NH₂/NH-terminated amorphous Si₃N₄ (4.3 NH₂/nm², 4.3 NH/nm²), Si2Cl6 adsorbed, 1.16 nm² surface unit cell by r2SCAN+rVV10 (remark: includes a surface proton's move; one patch of a glass that a learned potential made; the slab has a lower form) -> adsorption-induced change in cell dipole moment, positive with the positive end outward -1.08 e Å, ΔZPE for adsorption 0.08 eV, adsorption entropy ΔS_ads at 250 °C and 1 bar, harmonic approximation -215 J/(mol K)
amorphous InGaZnO4 (cooled at 270 K/ps), O atom (bonded to 2 Ga and 1 Zn; 3.66 Å from the defect) at interstitial H (charge +1; as a hydroxyl; nearest metals Zn at 2.5 Å, Zn at 2.5 Å, In at 2.7 Å, Ga at 3.0 Å and Ga at 3.0 Å) by HSE06 on r2SCAN geometries (remark: such values missed their lab check; a learned potential made the glass) -> NQCC C_Q for ¹⁷O 5.29 MHz